Calculated properties

* bare TiN(100) surface, MoOCl4 adsorbed, supercell area 1.16 nm², p_gas = 10 Pa: transition-state theory on rev-vdW-DF2//r2SCAN+rVV10 (remark: not checked against measurements; the adsorbed molecule has a nearly broken bond) log₁₀ of the equilibrium fractional surface coverage of the undissociated molecule at 250 °C, reactions excluded 0.0
* a-In–Ga–Zn–O with cation ratio In:Ga:Zn = 1:3:2, Ga atom (bonded to 4 O at 1.80 to 1.88 Å) (the lower in coupling of 2 such), undefected host, quenched structure no. 5: r²SCAN (remark: such values missed their lab check; a learned potential made the glass) ⁷¹Ga quadrupole coupling constant (C_Q) -17.3 MHz, electric-field-gradient (EFG) asymmetry η 0.38
* β-Si3N4(0001) with 6.0 NH2 and 6.0 NH per nm², Cl atom (in C3H7Cl2Si; bonded to Si; one of 2 alike) of the adsorbed product of the step N-H* + Si(nPr)Cl3 → N-Si(nPr)Cl2* + HCl, coverage 0.67 per nm²: r2SCAN ΔSCF on r2SCAN+rVV10 geometries (remark: its lab check passed, but had no case like this; the product may have lower forms) E_B(Cl 2p3/2) (adsorbate-free surface E_vac = 0, calibrated to one experimental line) 203.98 eV
* gaseous SeH(OMe), name: hydrido(methoxo)selenium: CCSD(T)//ωB97X-D3(BJ) (remark: not checked against measurements) VIE 9.26 eV, IP_ad 8.74 eV, adiabatic electron affinity EA_ad 0.48 eV, E(neutral) − E(anion) at the anion's equilibrium geometry 2.02 eV
* Mg/Ti co-substituted wurtzite AlN with cation-site fractions of 8.33% Mg and 8.33% Ti, (0001) layer biaxially strained by -2%, one quasi-random Al40Mg4Ti4N48 structure, one polar domain: DFT-LDA (remark: not checked against measurements) e33 piezoelectric coefficient 1.54 C/m², e31 piezoelectric coefficient -0.77 C/m², e15 piezoelectric coefficient -0.45 C/m², e31,eff of a substrate-clamped thin film -1.31 C/m²
* amorphous InGaZnO4 of low density (5.24 g/cm³), O atom (neighbours Ga at 1.89 Å (which has 4 O), In at 2.25 Å (5 O), In at 2.29 Å (5 O), In at 2.36 Å (5 O); 2.66 Å from the defect) at an O vacancy (charge +2; the missing O was bonded to 1 In, 1 Ga and 1 Zn; nearest metals In at 2.2 Å, Zn at 2.7 Å, Ga at 2.8 Å, Zn at 3.0 Å and Zn at 3.2 Å): HSE06 ΔSCF on r2SCAN geometries (remark: not checked against measurements; a learned potential made the glass; without the cell's charged background, about 0.2 eV higher per unit of positive charge) O 1s BE shift vs. mean O BE of the defect-free film 0.47 eV
* the gas-phase ion-pair formation e⁻ + HfCp2(OMe)2 → HfCp2(OMe)⁺ + OCH3⁻ + e⁻: ωB97M-V//ωB97X-D3(BJ) (remark: not checked against measurements) 0 K thermochemical threshold energy 8.24 eV
* amorphous Al2O3 with 7.2 OH per nm², MoO2Cl2 adsorbed on a full inhibitor layer of acetylacetone (enol) (bound by Hacac + OH* → C5H7O2* + H2O; 3.6 per nm²), less one molecule per cell,, 1.11 nm² cell: r2SCAN+rVV10 (remark: not checked against measurements; it binds more strongly between the inhibitors; one patch of a glass that a learned potential made; the slab has a lower form) energy change on adsorption of the intact molecule (negative if bound) -0.39 eV
* hydroxylated β-Ga2O3(010), with 5.8 terminal OH and 5.8 bridging OH per nm², after adsorbing 0.7 HF per nm², removal of one surface atom as H2O(g), 1.37 nm² cell: HSE06//r2SCAN+rVV10 (remark: not checked against measurements; an upper bound) minimum removal energy over the sites sampled, any ligands coming from the surface 0.68 eV
* the gas-phase dissociative ionization e⁻ + AlHMe2 → AlHMe + CH3⁺ + 2 e⁻: CCSD(T)//ωB97X-D3(BJ) (remark: not checked against measurements) 0 K thermochemical threshold energy 13.33 eV
* gaseous nBu, name: butyl radical: B2GP-PLYP-D3(BJ)//ωB97X-D3(BJ) (remark: not checked against measurements; the ion is at best metastable) E(neutral) − E(anion) at the anion's equilibrium geometry 0.34 eV
* gas-phase reaction FeCp2 + HF → FeCpF + CpH: transition-state theory on CCSD(T)//PBE0-D3(BJ) (remark: not checked against measurements; a large T1 diagnostic; the products need a change of spin; the barrier from the reactants' complex may be much higher) decadic logarithm of the rate per molecule (s⁻¹) at T = 200 °C with 100 Pa of the co-reactant -20.4, decadic logarithm of the rate per molecule (s⁻¹) at T = 300 °C with 100 Pa of the co-reactant -16.0, decadic logarithm of the rate per molecule (s⁻¹) at T = 400 °C with 100 Pa of the co-reactant -12.8
* epitaxial Au film lattice-matched in plane to single-layer MoS2: GGA-PBEsol (remark: the same calculation in r2SCAN+rVV10 missed its lab check on wetting) ΔE per atom for adding monolayer 1 from unstrained bulk metal (< 0 for wetting) 1.12 eV, layer 2 addition energy per atom, relative to the equilibrium bulk metal 0.08 eV, layer 3 addition energy per atom, relative to the equilibrium bulk metal -0.05 eV, difference in surface energy between the 1 ML-covered and clean substrate, film atoms referenced to the bulk metal 2.11 J m-2, binding energy per atom of the first monolayer relative to free atoms (positive = bound) 2.61 eV
* gas-phase reaction HfCpCl3 + SiH3OH → Hf(OSiH3)CpCl2 + HCl, second reactant: a molecular model of a lone silanol, in its smallest model; surface modeled: silica: CCSD(T)//ωB97X-D3(BJ) (remark: not checked against measurements) Δ_rH(298 K) -5.4 kJ mol⁻¹
* gaseous InFBr, name: bromofluoroindium: ωB97M-V//ωB97X-D3(BJ) (remark: not checked against measurements) VIE 9.29 eV, IP_ad 8.31 eV, EA_vert 2.72 eV, adiabatic electron affinity EA_ad 3.25 eV, E(neutral) − E(anion) at the anion's equilibrium geometry 3.61 eV
* a Si dangling bond (backed by two Si and one O) with added H near the interface of HfO2 on Si(001), 0.5 Å into the Si from interface 1, the upper (001) face of Si against HfO2: HSE (remark: one site in one model) total spin magnetization in charge state 0 0.00 μ_B